| formula | space group | system | theory | E_surf [J/m2] |
|---|---|---|---|---|
| CdTe | Pbca | (010) surface, 4.6 Å film | MACE-MPA-0 (machine-learned potential) | 0.10 |